Calculated properties

moskvinite KNa$_2$YSi$_6$O$_{15}$, sodium-on-potassium antisite
functional: r2SCAN with HSE06 band edges
unpaired-electron count n$_{unp}$ at a net charge of +1: 1
unpaired-electron count n$_{unp}$ at a net charge of 0: 0.00